First-principles data

crystal  space group  case  theory  remark  result
a-In–Ga–Zn–O with cation ratio In:Ga:Zn = 1:3:6  -  O atom (bonded to 2 Ga and 1 Zn; 2.25 Å from the defect) at interstitial H (charge -1; as a hydroxyl; nearest metals Zn at 2.5 Å, Zn at 2.6 Å, In at 2.7 Å, Ga at 3.0 Å and Zn at 3.0 Å)  HSE06 on r²SCAN geometries  such values missed their lab check; a learned potential made the glass; it may ionize in a larger cell; metals trap two of the electrons, and in HSE06 such forms are almost never as stable as charge +1; includes a lasting rearrangement of the glass; the sign means little, as η is near 1  electric quadrupole coupling constant C_Q of the O-17 nucleus -4.99 MHz
gas-phase dissociative electron attachment e⁻ + Ti(NH2)2(NMe2) → Ti(NH2)2 + NMe2⁻  -  -  B2GP-PLYP-D3(BJ)//ωB97X-D3(BJ)  not checked against measurements  thermodynamic threshold (T = 0 K) 3.20 eV
Pca2₁ ZrO2 with 12.5% Gd on cation sites, compensated by vacancies on 3.12% of O sites  -  (111) film at 0% biaxial strain, one quasi-random Zr28Gd4O62 cell, single domain, axis 1 the long one and 3 along the polarization as counted from fluorite  DFT (PBEsol)  not checked against measurements; a more distorted form of the stress-free polar phase is lower  C11 320 GPa; C22 347 GPa; C33 361 GPa; C23 131 GPa; C13 117 GPa; C12 136 GPa
gas-phase reaction AlCl2F → AlClF + Cl  -  -  a collision-limit estimate on ωB97M-V//PBE0-D3(BJ) with Lindemann falloff  not checked against measurements  log10 of an upper bound on the rate constant in s⁻¹ at 300 °C, in 100 Pa of N2 -30.7
beta-Si3N4  P63/m  O on N's site next to O on N's site, charge 0, C1 symmetry  PBEsol at r²SCAN's lattice  the structure may be metastable in r2SCAN  average O–Si bond length (2 bonds) for the defect O atom closer to its nearest Si 1.630 Å; avg. O–Si separation (2 Si neighbours, O of the defect more distant from its closest Si) 1.651 Å
pristine copper (111) substrate  -  C atom (bonded to 2 H, C and I) of intact adsorbed EtI, coverage 1.14 per nm²  RPBE ΔSCF on r²SCAN+rVV10 geometries  not checked against measurements  core-level C 1s binding-energy shift (relative to C bonded to 2 H, C and I in gaseous EtI, after adding the adsorbate-free surface's work function) -2.59 eV
CH3CH(C)CH3* → CH3C(C)CH3* + H* on Al/Ni-terminated NiAl(110)  -  -  RPBE//rev-vdW-DF2  not checked against measurements  ΔrE for separately adsorbed species 0.18 eV
H2O2-mediated oxidation of the silicon model compound Si(SiH3)2(OH)–H at the Si–H bond in aqueous solution  -  3 further explicit waters, etchant at 1 mol/L, multistep oxidation  r²SCAN-D4/SMD//B3LYP-D4  this method missed its lab check  overall free-energy barrier ΔG‡ (25 °C, largest climb from the reactants or any earlier minimum) 72.4 kJ/mol; lg(k/s⁻¹) per bond from Eyring theory at 25 °C and c(etchant) = 1 mol/L 0.1
gas-phase reaction Zn(OMe)2 + HF → ZnF(OMe) + MeOH  -  -  CCSD(T)//PBE0-D3(BJ)  not checked against measurements; the saddle lies below the separated products; the reactants first form a complex; the barrier from the reactants' complex may be much higher  one-step barrier height in enthalpy at 298 K with respect to the free reactants -50.9 kJ/mol
Ti(CH3CH(CH3)O)4 adsorbed on Si-terminated C54-TiSi2(111)  -  -  r²SCAN+rVV10//rev-vdW-DF2  the same calculation in rev-vdW-DF2 missed its lab check on binding energies  Gibbs free energy change on adsorption (harmonic) at 200 °C and 10 Pa -0.27 eV; Gibbs free energy change on adsorption (harmonic) at 300 °C and 10 Pa 0.08 eV; Gibbs free energy change on adsorption (harmonic) at 400 °C and 10 Pa 0.42 eV
Mo(NH)(CO)* dissociation to Mo(NH)* + CO* on β-Mo2N(001) (Mo/N termination)  -  -  harmonic transition-state theory on optB88-vdW//rev-vdW-DF2  the same calculation in rev-vdW-DF2 missed its lab check on barriers; an earlier saddle may be higher  log10(kf/s⁻¹) at 200 °C 6.6; log10(kf/s⁻¹) at 300 °C 7.7; log10(kf/s⁻¹) at 400 °C 8.5
MgO  -  point defect P_O, net spin 0 μB at charge +5 and 1 μB at charge +4  DD-r²SCAN  it has rearranged away from the named sites; one charge is never the lowest (negative U); an unsure charge correction; such values missed their lab check  Franck–Condon relaxation energy in charge state +5 after a vertical transition from charge state +4 3.52 eV; Franck–Condon relaxation energy in charge state +4 after a vertical transition from charge state +5 2.24 eV
an isolated pair of neutral Co and Ag atoms  -  lowest electronic state found, the interaction energy over the bare nuclei's repulsion  scalar-relativistic r²SCAN  not checked against measurements  interatomic screening function at 0.3 Å separation 0.133; interatomic screening function at 0.35 Å separation 0.104; interatomic screening function at 0.4 Å separation 0.0826; interatomic screening function at 0.45 Å separation 0.0668; interatomic screening function at 0.5 Å separation 0.0544; interatomic screening function at 0.6 Å separation 0.0343
t-phase ZrO2 (space group P42/nmc) with 6.25 cation% Al and 6.25 cation% Ta  -  stress-free, one quasi-random Zr28Al2Ta2O64 cell  r²SCAN+rVV10  the tetragonal cell is distorted, and is tetragonal only on average; the cell is held, and may deform if free  effective polar phonon frequency ω_eff 203 cm-1
Al(CH2)(CH3)Cl + H2O abstraction channel of the gas-phase Al(CH3)2Cl + OH reaction  -  -  transition-state theory with Eckart tunneling on PW6B95-D3(BJ)//ωB97X-D3(BJ)  in ωB97M-V at 300 °C it's limited by collisions, so only an upper bound; overstated, as the saddle lies below the reactants; the pair may be trapped as a complex  log10 k_HPL at 100 °C (k in cm³/molecule/s) -9.2; log10 k_HPL at 200 °C (k in cm³/molecule/s) -9.2; log10 k_HPL at 300 °C (k in cm³/molecule/s) -9.1; log10 k_HPL at 400 °C (k in cm³/molecule/s) -9.1
a-In–Ga–Zn–O with cation ratio In:Ga:Zn = 2:3:1  -  In atom (bonded to 6 O; 3.89 Å from the defect) at an O vacancy (charge 0; the missing O was bonded to 1 In and 2 Ga; nearest metals Ga at 1.5 Å, Ga at 1.5 Å, In at 2.3 Å, Ga at 2.7 Å and Ga at 3.5 Å)  HSE06 on r²SCAN geometries  such values missed their lab check, which had only other elements; a learned potential made the glass  indium-115 quadrupolar coupling C_Q 321 MHz
gas-phase reaction Ti(nPr)4 → TiH(nPr)3 + propene  -  -  PBE0-D3(BJ)//ωB97M-V  not checked against measurements; the saddle lies below the separated products  enthalpy of activation at 298 K (one step) 116.0 kJ/mol
free-standing (001) slab of monoclinic (P21/c) ZrO2 with 6 cation layers  -  in-plane lattice relaxed, with areas as cut, bare  one-shot HSE06 on r²SCAN+rVV10 orbitals and geometries  not checked against measurements; the film left that phase as it relaxed, and what it became depends on the search; the k-mesh can miss a band edge  two-surface average ionization energy (IE) 9.04 eV; electron affinity averaged over both surfaces 3.18 eV; calculated band gap Eg (counting any surface states) 5.87 eV
a-InZnO (In:Zn = 1:2)  -  O atom (bonded to 1 In and 3 Zn; 3.01 Å from the defect) at interstitial H (charge -1; as H on metal; nearest metals Zn at 1.5 Å, In at 2.2 Å, Zn at 2.5 Å, In at 2.6 Å and Zn at 2.8 Å)  r2SCAN meta-GGA  not checked against measurements; a learned potential made the glass; usually not the lowest form at this charge; includes a lasting rearrangement of the glass; without the cell's charged background, about 0.2 eV higher per unit of positive charge; with the core hole its sign may differ  initial-state O 1s core-level binding energy shift relative to the O average in the defect-free film 0.20 eV; initial-state chemical shift of the O 1s XPS binding energy from the same atom's defect-free value -0.06 eV
Nb_Hf in the TiN(001)/m-HfO2(010)/TiN(001) stack  -  3.1 Å from the electrode's outer plane at interface 1, in the monoclinic HfO2, at a site bonded to 7 O, 9.4×10¹³ per cm²  r2SCAN meta-GGA  one site in one model; includes another atom's leaving its site; includes a wider rearrangement of the stack; another form of the defect shifts it differently; only its sign was checked against measurements  shift in electron barrier height (positive if the EWF increases) 0.19 eV
OH/ZrSi2(021) adlayer (Si-terminated substrate, axes c < a < b)  -  0.92 nm² cell  r²SCAN+rVV10//rev-vdW-DF2  not checked against measurements; lies above a mixture of thinner and denser layers in rev-vdW-DF2  average formation energy per adsorbate at a coverage of 6.6 nm⁻², relative to gas-phase H2O and H2 -1.26 eV
IrAl  #221  off-center O on the Ir site  LAK + defect scattering theory  not checked against measurements; spin-orbit coupling would change it  residual resistivity per atomic percent in the dilute limit 25.0 μΩ cm per at.%
a-SiO2 with OH:Si = 1:6 (Si36O75H6 cell)  -  reaction Si-O + H2 → Si-H + H-O of one molecule with one Si-O bond, at one 1.62 Å bond picked as typical, with the attacked Si bonded to 4 O, and the leaving O to 2 Si at an angle of 131° to the bond  r²SCAN+rVV10  barely checked against measurements; the glass is a bond-switching model; probably about 0.2 eV too low, to judge by coupled cluster on molecules  energy of the activated complex relative to the free gas and the bare glass 2.63 eV; barrier height from the molecule's lowest-energy configuration adjacent to the bond 2.19 eV
rhombohedral Sb2Te3  #166  point defect Mg_Sb  HSE06 hybrid DFT  -  shortest Mg–Te bond length, q = -1 2.94 Å; displacement of Mg from the lattice site in charge state -1 0.09 Å